Simulation summary

Crystal; System; Functional; Remark; Zn 2p3/2 chemical shift referenced to the substrate's own Zn 2p3/2 line [eV]
hydroxylated wurtzite ZnO(0001), with 5.6 bridging OH per nm²; "surface Zn atom (bonded to 3 O, and to F of the adsorbate; 1.4 Å below the adsorbate-free surface's top heavy atom; one of 2 alike) beside reacted NF3 (split into NO (with O from the slab, on O) and 3 × F (on Zn)), coverage 0.92 per nm²"; HSE06 ΔSCF on r2SCAN+rVV10 geometries; "its lab check passed, but had no case like this; the slab has an unscreened polarization field; the slab's own field lowers the top's lines by roughly 0.2 eV against the substrate's; other products may be lower"; 0.42